First-principles data

Within r²SCAN, Li2Si2O5 (Ccc2) (temperature: 300, carriers: electrons, doping: 19) is found to have a ratio of the maximum n-type power factor along the best axis to the worst-axis power factor at the same carrier concentration (AMSET, 300 K) of 1.1, a peak n-type ZT at 300 K with an assumed lattice thermal conductivity of 0.09, a CBM deformation potential E_def of 2.0 eV, a high-frequency dielectric constant ε∞ used in the AMSET calculation of 2.4, a low-frequency dielectric constant used as input to AMSET of 4.9 and a ħω_po of 85 meV.
Within r²SCAN, SrZnO2 (Pnma) (temperature: 300, carriers: electrons, doping: 19) is found to have a ratio of the maximum n-type power factor along the best axis to the worst-axis power factor at the same carrier concentration (AMSET, 300 K) of 1.2, a peak n-type ZT at 300 K with an assumed lattice thermal conductivity of 0.09, a CBM deformation potential E_def of 2.9 eV and a high-frequency dielectric constant ε∞ used in the AMSET calculation of 3.9.